First-principles data

| crystal | space group | method | result |
|---|---|---|---|
| monoclinic CdAg2SiTe3S | Cm | DFT-HSE06 | calculated smallest direct gap 1.27 eV; calculated E_gap with SO coupling 1.14 eV; calculated lowest direct energy gap with spin–orbit effects 1.16 eV |
| hexagonal Pt2NaSe3 | P63mc | DFT-r2SCAN | calculated smallest direct gap 1.20 eV; calculated E_gap with SO coupling 1.03 eV |